{"compound": "cubic La2O3", "system": "S_{O}", "method": "DD-RSH-CAM", "remark": "r2SCAN misplaces the host's 4f levels; the host's gap may be too wide", "E(2+/0) - E_VBM [eV]": 2.72, "E_CBM - E(2+/0) [eV]": 3.49, "E(0/1-) - E_VBM [eV]": 5.43, "E_CBM - E(0/1-) [eV]": 0.78}
{"compound": "AlF3", "system": "F primary knock-on atom (PKA), α-AlF3 lattice, atom bound to 2 Al, 176-atom simulation cell, 0 K, knock-on along [0.7 0.3 -1 0.95], 28° from the nearest bond direction, trajectory line passing 0.8 Å from the F atom 5.0 Å in front", "method": "r²SCAN molecular dynamics", "maximum PKA displacement at a recoil energy of 35.7 eV [Å]": 4.01, "maximum PKA displacement at a recoil energy of 39.1 eV [Å]": 4.24, "maximum PKA displacement at a recoil energy of 42.8 eV [Å]": 4.41}
{"compound": "amorphous gallium-zinc oxide (1:5 Ga:Zn)", "system": "O atom (neighbours Ga at 1.92 Å (which has 4 O), Zn at 1.97 Å (4 O), Zn at 2.05 Å (4 O), Zn at 2.13 Å (3 O); 2.51 Å from the defect) at an O vacancy holding one H (charge -1; as H on metal; the missing O was bonded to 1 Ga and 3 Zn; nearest metals Ga at 1.6 Å, Zn at 1.8 Å, Zn at 2.1 Å, Zn at 2.7 Å and Ga at 3.2 Å)", "method": "r²SCAN ΔSCF", "remark": "not checked against measurements; a learned potential made the glass; metals trap two of the electrons, and in HSE06 such forms are almost never as stable as charge +1; without the cell's charged background, about 0.2 eV higher per unit of positive charge", "XPS chemical shift ΔEb of the O 1s level relative to its mean in the defect-free film [eV]": 0.24}
{"compound": "N replacing O, plus added H, near the interface of an amorphous Al2O3 layer on amorphous InGaZnO4", "system": "0.2 Å into the a-InGaZnO4 from interface 1", "method": "HSE", "remark": "one site in one model; the passivant doesn't stay bonded at the defect; this method missed its lab check", "one third of the trace of the 14N hyperfine tensor A, atom with the most spin, charge state +1 [MHz]": 26.7}
{"compound": "the reaction CH3C(CH)N* → CH2C(CH)N* + H* on Co/Si-terminated CoSi2(110)", "method": "r²SCAN+rVV10//rev-vdW-DF2", "remark": "the same calculation in rev-vdW-DF2 missed its lab check", "forward barrier Ea,fwd, referenced to the adsorbed reactant [eV]": 1.01}
{"compound": "stepped Ir(211) with one Ir atom at a depth of 2.2 Å replaced by Sc", "method": "r²SCAN+rVV10 on rescaled rev-vdW-DF2 geometries", "remark": "the same calculation in rev-vdW-DF2 missed its lab check on pure metals", "Sc_Ir defect formation energy with chemical potentials from solid Sc and solid Ir [eV]": -2.73, "ΔE_seg (this site minus the equivalent site at 4.6 Å depth) [eV]": -0.64}
{"compound": "amorphous gallium-zinc oxide (2:1 Ga:Zn)", "system": "Ga atom (bonded to 4 O; to 5 O without the defect; 1.76 Å from the defect) at an O vacancy (charge 0; the missing O was bonded to 2 Ga and 1 Zn; nearest metals Ga at 1.4 Å, Zn at 1.7 Å, Ga at 1.8 Å, Zn at 3.3 Å and Ga at 3.5 Å)", "method": "HSE06 on r²SCAN geometries", "remark": "such values missed their lab check; a learned potential made the glass", "NQCC C_Q for Ga-71 [MHz]": -9.3}
{"compound": "the second transition state in the aqueous cleavage of the Si-N bond of SiF3-NHBH2 (a cluster model of SiBN) by H3PO4", "system": "3 further explicit waters, etchant at 1 mol/L, associative path; at this point: H transfer", "method": "B3LYP-D4/C-PCM", "length of the Si–N bond to the leaving group [Å]": 1.880, "imaginary frequency magnitude [cm⁻¹]": 1044}
{"compound": "amorphous In-Ga oxide (In:Ga = 2:1)", "system": "H atom (of a hydroxyl; nearest O at 0.979 and 2.02 Å; its O has In at 2.18 Å (which has 6 O), Ga at 2.24 Å (6 O), In at 2.25 Å (6 O)) at interstitial H (charge +1; as a hydroxyl; nearest metals Ga at 2.6 Å, In at 2.7 Å, In at 2.8 Å, In at 2.8 Å and Ga at 3.1 Å)", "method": "HSE06 on r²SCAN geometries", "remark": "such values missed their lab check, which had only other elements; a learned potential made the glass", "C_Q(²H) [MHz]": 0.254, "EFG asymmetry parameter η": 0.03}
{"compound": "AlTi", "space_group": "P4/mmm, tetragonal", "system": "Ar_{i}, lowest-energy configuration, first shell of Ar: 1 Al + 4 Ti, host Al no longer on lattice sites, Ar chemical potential from Ar gas", "method": "r²SCAN", "remark": "not checked against measurements; run without spin, though r2SCAN would give the crystal moments", "solution energy without ZPE correction [eV]": 8.52, "solution energy E_sol including zero-point energy [eV]": 8.58}
{"compound": "N vacancy with added O near the Si3N4/Si(001) interface", "system": "0.3 Å into the a-Si3N4 from interface 1", "method": "TASK", "remark": "one site in one model; one charge is only metastable; the defect moves or rebonds away from this site; includes a wider rearrangement of the stack; its depth differs with its charge; the same calculation in HSE06 missed its lab check", "Et − Ev (+1/0), Si [eV]": 1.46}
{"compound": "Ti_Zr defect 4.3 Å beneath the Si-terminated (021) surface of ZrSi2", "system": "c < a < b setting", "method": "RPBE on rescaled rev-vdW-DF2 geometries", "remark": "the same calculation in rev-vdW-DF2 missed its lab check on pure metals", "Ti_Zr defect formation energy with chemical potentials from solid Ti and solid Zr [eV]": 0.59, "ΔE_seg (this site minus the equivalent site at 4.6 Å depth) [eV]": 0.06}